First-principles data

LDA gives YNiAl (No. 189) a D(E) averaged from about 0.4 eV below to about 0.4 eV above EF of 0.723 states/eV per atom.
PBEsol gives Al substituting for Ge (site 2 of 3) in W4Ge3Si5 (Amm2) (1 in 6) a D(E) averaged from about 0.4 eV below to about 0.4 eV above EF of 0.209 states/eV per atom.
PBE gives FeSe2 (Pa-3) (remark: doubtful) a D(E) averaged from about 0.4 eV below to about 0.4 eV above EF of 0.175 states/eV per atom.
PBE+D3(BJ) gives a neutral S vacancy defect (Vac_S) (site 4 of 4) in TaW3S8 (No. 25) (24-atom supercell) a D(E) averaged from about 0.4 eV below to about 0.4 eV above EF of 0.182 states/eV per atom.
vdW-DF-cx predicts that SrAu2Ge2 (No. 69) has a D(E) averaged from about 0.4 eV below to about 0.4 eV above EF of 0.331 states/eV per atom.
AM05 predicts that InBi (P4/nmm) has a D(E) averaged from about 0.4 eV below to about 0.4 eV above EF of 0.330 states/eV per atom.
r2SCAN gives a neutral Rh vacancy defect (Vac_Rh) in rutile-type rhodium dioxide (24-atom supercell) a D(E) averaged from about 0.4 eV below to about 0.4 eV above EF of 0.662 states/eV per atom.
PBE gives substitutional Ta on the Ti site (Ta_Ti) in titanium monosilicide (No. 65) (1 out of 16) a D(E) averaged from about 0.4 eV below to about 0.4 eV above EF of 0.616 states/eV per atom.
vdW-DF-C09 gives substitutional vanadium on the W site in NbWSSe3 (No. 156) (1 out of 4) (remark: doubtful) a D(E) averaged from about 0.4 eV below to about 0.4 eV above EF of 0.498 states/eV per atom.
PBEsol predicts that a neutral In vacancy defect (Vac_In) (3-fold site) in In2AlNSb2 (No. 156) (24-atom supercell) has a D(E) averaged from about 0.4 eV below to about 0.4 eV above EF of 0.307 states/eV per atom.
PBE gives ordered Ta0.5Nb0.5C (No. 12) a D(E) averaged from about 0.4 eV below to about 0.4 eV above EF of 0.332 states/eV per atom.
LDA gives AlCo3 (Pm-3m) a D(E) averaged from about 0.4 eV below to about 0.4 eV above EF of 1.598 states/eV per atom, an electron spin polarization in an energy window around EF of -21.18 %, a Voigt–Reuss–Hill shear modulus of 94.56 GPa, a VRH-averaged elastic modulus E of 250.7 GPa, a largest on-site spin moment of 0.428 μB and a mixing energy relative to Al and Co in the Fm-3m structure of -249.4 meV per atom.
LDA predicts that a neutral Bi vacancy defect (Vac_Bi) in Na6TlBi (No. 166) (32-atom supercell) has a D(E) averaged from about 0.4 eV below to about 0.4 eV above EF of 0.405 states/eV per atom.
LDA gives Heusler MnNi2Sb a D(E) averaged from about 0.4 eV below to about 0.4 eV above EF of 0.594 states/eV per atom, an electron spin polarization in an energy window around EF of -12.99 % and a largest on-site spin moment of 3.377 μB.
PBEsol predicts that Cd substituting for Al in LuAl3 (P63/mmc) (1 in 18) has a D(E) averaged from about 0.4 eV below to about 0.4 eV above EF of 0.381 states/eV per atom.
LDA predicts that CoPtNi2Si4 (P21/m) has a D(E) averaged from about 0.4 eV below to about 0.4 eV above EF of 0.291 states/eV per atom.